{"formula": "4H-SiC", "case": "Be replacing C, 4H, Be_C(k), q = +4, Be atom relaxed off-site, akin to an Be_i–vacancy complex", "xc": "PBEsol (partly with r2SCAN force constants) + T-matrix", "remark": "not checked against measurements; the defect's scattering is probably a little low; a weak resonance can come from the cell's size; from a small supercell, whose images affect the defect strongly", "ν_res for phonon scattering [THz]": 4.3}
{"formula": "zinc-blende BN", "case": "Sn replacing B, net charge +1 e", "xc": "HSE06 (partly with r2SCAN force constants) + T-matrix", "remark": "not checked against measurements; the defect's scattering is probably a little low; a weak resonance can come from the cell's size; from a small supercell, whose images affect the defect strongly", "ν_res for phonon scattering [THz]": 5.4}
{"formula": "C", "sg": "Fd-3m", "case": "substitutional Ir dopant, net charge +1 e", "xc": "PBEsol (partly with r2SCAN force constants) + T-matrix", "remark": "not checked against measurements; from a small supercell, whose images affect the defect strongly", "ν_res for phonon scattering [THz]": 4.8}
{"formula": "c-Si", "case": "interstitial Ag, net charge +1 e", "xc": "HSE06 (partly with r2SCAN force constants) + T-matrix", "remark": "not checked against measurements", "ν_res for phonon scattering [THz]": 2.1}
{"formula": "zinc-blende InAs", "case": "Sc replacing In, uncharged", "xc": "PBEsol (partly with r2SCAN force constants) + T-matrix", "remark": "not checked against measurements; the host's gap nearly or wholly closes in this functional", "ν_res for phonon scattering [THz]": 2.2}
{"formula": "beta-Si₃N₄", "case": "Ga replacing Si, net charge -1 e", "xc": "PBEsol (partly with r2SCAN force constants) + T-matrix", "remark": "not checked against measurements; the defect's scattering is probably a little low; a weak resonance can come from the cell's size; this method makes the pure crystal's conductivity far too high", "ν_res for phonon scattering [THz]": 4.9}
{"formula": "zinc-blende InP", "case": "Sn replacing P, net charge -1 e", "xc": "PBEsol (partly with r2SCAN force constants) + T-matrix", "remark": "not checked against measurements; the defect's scattering is probably a little low; a weak resonance can come from the cell's size", "ν_res for phonon scattering [THz]": 1.3}
{"formula": "wurtzite AlN", "case": "In replacing Al, uncharged", "xc": "PBEsol (partly with r2SCAN force constants) + T-matrix", "remark": "not checked against measurements", "ν_res for phonon scattering [THz]": 3.7}
{"formula": "cubic GaAs", "case": "Ca replacing Ga, net charge -1 e", "xc": "r2SCAN + T-matrix", "remark": "not checked against measurements; the defect's scattering is probably a little low; a weak resonance can come from the cell's size", "ν_res for phonon scattering [THz]": 1.4}
{"formula": "wurtzite GaN", "case": "interstitial H, net charge +1 e", "xc": "HSE06 (partly with r2SCAN force constants) + T-matrix", "remark": "not checked against measurements; the defect's scattering is probably a little low; a weak resonance can come from the cell's size; rough, as an atom is too loosely held to be harmonic", "ν_res for phonon scattering [THz]": 2.6}
{"formula": "zinc-blende GeSi", "sg": "F-43m", "case": "Sb replacing Si, ordered host, defect in charge state +1", "xc": "r2SCAN + T-matrix", "remark": "not checked against measurements; the real, disordered material conducts heat much less well", "ν_res for phonon scattering [THz]": 2.3}
{"formula": "alpha-Al2O3", "sg": "R-3c", "case": "Sb on Al's site, charge -2, Sb relaxed off the site", "xc": "r2SCAN + T-matrix", "remark": "not checked against measurements; the defect's scattering is probably a little low; a weak resonance can come from the cell's size; the change in the bonds probably reaches beyond the atoms calculated", "ν_res for phonon scattering [THz]": 4.0}